When CHNHCHC/Ni(111) is calculated with rev-vdW-DF2, the minimum bond length from adsorbed-species carbon to surface nickel is 1.82 Å, the adsorbate C–C bond length is 1.41 Å, the longest C–H bond in the adsorbed species is 1.10 Å, the longest C–N bond in the adsorbed species is 1.40 Å and the r(N–H) within the adsorbate is 1.02 Å.
We ran rev-vdW-DF2 on Ni(EtCp)2 adsorbed on Ni-terminated δ-Ni2Si(100) (axes b < a < c) and found that its minimum bond length from adsorbed-species carbon to surface nickel is 2.09 Å, its longest C-C bond length in the adsorbate is 1.53 Å and its longest Ni–C bond in the adsorbed species is 2.18 Å.